{"formula": "tetragonal Fe-Pt-Cu compound FePtCu2 (110)", "sg": "P4mm", "case": "3.8 Å thin film", "xc": "r²SCAN", "remark": "doubtful: it includes the strain energy of another functional's geometry", "surface energy [J/m2]": 1.90}
{"formula": "monoclinic Fe-Pt-Pd-Ni compound Fe4Pt2Pd2Ni (100)", "sg": "C2/m", "case": "21.5 Å thin film", "xc": "EAM (force field)", "surface energy [J/m2]": 2.17}
{"formula": "rhombohedral Ba-Au-Ga compound BaAuGa2 (11-20)", "sg": "R-3m", "case": "4.4 Å thin film", "xc": "GGA-PBEsol", "surface energy [J/m2]": 0.81}
{"formula": "FeB-type TiSi", "sg": "Pnma", "case": "(110) surface, 6.3 Å film", "xc": "GGA-PBEsol", "surface energy [J/m2]": 2.11}
{"formula": "triclinic Cd2CuP2O8 (001)", "sg": "P-1", "case": "6.5 Å thin film", "xc": "SevenNet-l3i5 (machine-learned potential)", "surface energy [J/m2]": 0.30}
{"formula": "K2Ag2GeSe4", "sg": "Fddd", "case": "(010) surface, 10.2 Å film", "xc": "r²SCAN", "surface energy [J/m2]": 0.26}
{"formula": "tetragonal Ta-Cu-Al compound TaCu2Al (110)", "sg": "P4/mmm", "case": "4.0 Å thin film", "xc": "r²SCAN+SOC", "surface energy [J/m2]": 1.85}
{"formula": "CeNbO4", "sg": "C2/c", "case": "(010) surface, 5.6 Å film", "xc": "r²SCAN", "remark": "doubtful: it includes the strain energy of another functional's geometry", "surface energy [J/m2]": 1.09}
{"formula": "tetragonal Rh-Sn compound Rh8Sn (001)", "sg": "I4/mmm", "case": "7.7 Å thin film", "xc": "HSEsol", "remark": "doubtful: it includes the strain energy of another functional's geometry", "surface energy [J/m2]": 2.53}
{"formula": "rhombohedral barium strontium platinum germanide (BaSrPtGe)", "sg": "R3m", "case": "(11-20) surface plane, 4.4 Å thin film", "xc": "GGA-PBEsol", "surface energy [J/m2]": 0.62}
{"formula": "trigonal lithium lanthanum arsenide (Li3LaAs2)", "sg": "P-3m1", "case": "(10-10) surface plane, 18.7 Å thin film", "xc": "GGA-PBEsol", "surface energy [J/m2]": 1.18}
{"formula": "tetragonal Zr-Ni-Zn compound Zr4NiZn3 (110)", "sg": "P4/mmm", "case": "9.2 Å thin film", "xc": "SevenNet-0 (machine-learned potential)", "surface energy [J/m2]": 1.44}
{"formula": "cubic W-Au compound WAu (110)", "sg": "Pm-3m", "case": "4.5 Å thin film", "xc": "MACE-MPA-0 (machine-learned potential)", "surface energy [J/m2]": 0.99}
{"formula": "monoclinic lithium barium zirconium sulfide (Li2Ba2ZrS5)", "sg": "C2/m", "case": "(010) surface plane, 4.0 Å thin film", "xc": "GGA-PBEsol", "surface energy [J/m2]": 0.52}
{"formula": "Sr2RuH6", "sg": "Fm-3m", "case": "(110) surface, 8.0 Å film", "xc": "TPSS", "remark": "doubtful: it includes the strain energy of another functional's geometry", "surface energy [J/m2]": 0.71}
{"formula": "orthorhombic lanthanum rhodium silicide (LaRhSi2)", "sg": "Cmcm", "case": "(001) surface plane, 4.2 Å thin film", "xc": "SOGGA", "remark": "doubtful: it includes the strain energy of another functional's geometry", "surface energy [J/m2]": 1.59}
{"formula": "Pb4CdTe5", "sg": "C2/m", "case": "(100) surface, 15.4 Å film", "xc": "r²SCAN", "surface energy [J/m2]": 0.36}
{"formula": "tetragonal Ba-Mg compound Ba3Mg2 (110)", "sg": "P4/mmm", "case": "6.0 Å thin film", "xc": "r²SCAN", "surface energy [J/m2]": 0.38}
{"formula": "tetragonal Y3CBi (100)", "sg": "P4/mbm", "case": "3.4 Å thin film", "xc": "r²SCAN", "surface energy [J/m2]": 1.11}
{"formula": "V2CuGa", "sg": "P21/m", "case": "(001) surface, 8.3 Å film", "xc": "HISS", "remark": "doubtful: it includes the strain energy of another functional's geometry", "surface energy [J/m2]": 1.50}
{"formula": "tetragonal ScCoBN (100)", "sg": "P4/nmm", "case": "8.2 Å thin film", "xc": "GGA-PBEsol", "surface energy [J/m2]": 2.63}
{"formula": "CoPtNi2Al2", "sg": "P4mm", "case": "(110) surface, 4.0 Å film", "xc": "HSE", "remark": "doubtful: it includes the strain energy of another functional's geometry", "surface energy [J/m2]": 1.63}
{"formula": "tetragonal V-Sn compound V2Sn (110)", "sg": "I4/mmm", "case": "11.4 Å thin film", "xc": "SCAN+rVV10", "remark": "doubtful: it includes the strain energy of another functional's geometry", "surface energy [J/m2]": 1.79}
{"formula": "TaW2Mo4", "sg": "Cm", "case": "(010) surface, 6.3 Å film", "xc": "PET-OMAD-S (machine-learned potential)", "surface energy [J/m2]": 3.74}
{"formula": "CaPdMnGe2", "sg": "I-4m2", "case": "(100) surface, 4.1 Å film", "xc": "HSE", "remark": "doubtful: it includes the strain energy of another functional's geometry", "surface energy [J/m2]": 1.01}
{"formula": "orthorhombic Mg-Pd-Zn compound MgPd6Zn5 (010)", "sg": "Cmmm", "case": "18.4 Å thin film", "xc": "r²SCAN+D3(BJ)", "surface energy [J/m2]": 1.94}
{"formula": "rock salt SnSe (110)", "sg": "Fm-3m", "case": "14.7 Å thin film", "xc": "LDA", "remark": "doubtful: it includes the strain energy of another functional's geometry", "surface energy [J/m2]": 0.52}
{"formula": "Ba4SbBr5", "sg": "C2/m", "case": "(110) surface, 14.2 Å film", "xc": "PET-OMAD-S (machine-learned potential)", "surface energy [J/m2]": 0.30}
{"formula": "monoclinic Rh-Cu compound Rh3Cu7 (110)", "sg": "C2/m", "case": "7.0 Å thin film", "xc": "HSE", "remark": "doubtful: it includes the strain energy of another functional's geometry", "surface energy [J/m2]": 1.77}
{"formula": "tetragonal scandium antimonide (Sc2Sb)", "sg": "P4/nmm", "case": "(101) surface plane, 11.0 Å thin film", "xc": "GGA-PBEsol", "surface energy [J/m2]": 1.59}
{"formula": "Sc2Ti2Ge2N", "sg": "I4/mmm", "case": "(100) surface, 4.0 Å film", "xc": "HSE", "remark": "doubtful: it includes the strain energy of another functional's geometry", "surface energy [J/m2]": 1.64}
{"formula": "trigonal SrMg2P2O8 (10-11)", "sg": "P-3", "case": "3.9 Å thin film", "xc": "r²SCAN", "surface energy [J/m2]": 0.60}